crystal, system, theory, remark, result
amorphous InGaZnO4 (cooled at 270 K/ps), "O atom (bonded to 1 In, 2 Ga and 1 Zn; 3.55 Å from the defect) at interstitial H (charge -1; as H on metal; nearest metals In at 1.8 Å, In at 2.8 Å, Zn at 3.1 Å, Ga at 3.1 Å and Zn at 3.3 Å)", r²SCAN, such values missed their lab check; a learned potential made the glass; usually not the lowest form at this charge, ¹⁷O NMR quadrupolar coupling parameter C_Q -3.21 MHz; electric-field-gradient (EFG) asymmetry η 0.61
amorphous gallium-zinc oxide (2:1 Ga:Zn), "O atom (bonded to 2 Ga and 1 Zn; 3.21 Å from the defect) at interstitial H (charge -1; as H on metal; nearest metals Zn at 1.6 Å, Zn at 1.7 Å, Zn at 2.4 Å, Zn at 2.8 Å and Ga at 3.5 Å)", r²SCAN, such values missed their lab check; a learned potential made the glass; usually not the lowest form at this charge; includes a lasting rearrangement of the glass, ¹⁷O NMR quadrupolar coupling parameter C_Q 5.41 MHz; electric-field-gradient (EFG) asymmetry η 0.59
amorphous oxide with a metal composition of In:Ga:Zn = 2:1:1, "O atom (bonded to 3 In; 3.07 Å from the defect) at an O vacancy (charge 0; the missing O was bonded to 3 In and 1 Ga; nearest metals In at 1.8 Å, Ga at 1.9 Å, In at 2.6 Å, In at 3.4 Å and In at 3.6 Å)", LAK on r2SCAN geometries, such values missed their lab check; a learned potential made the glass, ¹⁷O NMR quadrupolar coupling parameter C_Q 4.50 MHz
amorphous oxide with a metal composition of In:Ga:Zn = 4:2:3, "O atom (bonded to 4 Zn at 1.91 to 2.15 Å), melt-quench model no. 5, without defects", HSE06 on r2SCAN geometries, "such values missed their lab check; a learned potential made the glass; the sign means little, as η is near 1", ¹⁷O NMR quadrupolar coupling parameter C_Q 2.56 MHz